DFT results

We ran DFT (PBEsol) on Mg6S4SeTe [No. 156] and found that its atomic volume is 24.7 Å3/atom. When rutile titanium dioxide [No. 136] (+1.5% biaxial strain parallel to (100)) is calculated with DFT (r2SCAN), the calculated band gap is 2.21 eV. In the lab, unstrained TiO2 (rutile, P42/mnm) shows a band gap of 3.0 eV (bulk). When In2GaSb3 [No. 44] (-0.8% [010] uniaxial strain) is calculated with DFT (PBEsol), the lattice parameter along the a axis is 4.507 angstrom, the lattice constant b is 13.40 angstrom, the lattice constant c is 6.392 angstrom, the volumetric mass density is 5.720 g cm⁻³, the average nearest-neighbor distance ⟨d_NN⟩ is 2.701 angstrom and the shortest Sb–neighbor distance in the first coordination shell is 2.642 angstrom. When CaTi4S8 [No. 166] (-1% [11-20] uniaxial strain) is calculated with DFT (PBE), the atomic volume is 21.2 Å3/atom. When In4AsPN2 [No. 111] is calculated with PET-OMAD-S (machine-learned potential), the K_0 is 84 GPa. When InGaSe2 [No. 123] is calculated with RPBE (remark: doubtful), the average Fermi velocity is 7.546 10⁵ m/s. We ran DFT (PBEsol) on Ag2Li3F5 [I4/mmm] (at 1.5 GPa) and found that its (V − V_0)/V_0 is -2.029 %. When AgZr2 [No. 65] is calculated with PET-MAD-S 1.6 (machine-learned potential), the total-energy difference E − E(ordered I4/mmm) is 149.7 meV/atom. We ran HSE06@PBE on CsK3Se6 [No. 8] and found that its calculated band gap is 1.44 eV. When NiCoO2 [R-3m] is calculated with DFT (PBE), the average Fermi velocity is 2.893 10⁵ m/s. When AgAlTe2O8 [No. 13] (keeping the AgAlW2O8 lattice) is calculated with DFT (r2SCAN), the average nearest-neighbor distance ⟨d_NN⟩ is 1.904 angstrom and the mean Te-site bond distance (CN = 6) is 1.971 angstrom. We ran B3LYP on AlGaN2 [No. 166] (keeping the ScGaN2 lattice) and found that its calculated E_g^dir is 3.015 eV. We ran PET-OMAD-S (machine-learned potential) on zinc silicon nitride [No. 156] and found that its stiffness matrix element C44 is 72.39 GPa. We ran PBE+D3 on α-sodium aluminate [No. 166] (+0.5% [1-100] uniaxial strain) (remark: doubtful) and found that its m_h* (harmonic average over directions) is 1.052 m_0. We ran DFT (PBE) on Sn2SSe3 [No. 156] (remark: doubtful: it includes the strain energy of another functional's geometry) and found that its formation energy is -0.04 eV per atom. When Si6C4SnGe [No. 1] is calculated with PET-OMat-S (machine-learned potential), the formation energy is 0.25 eV per atom.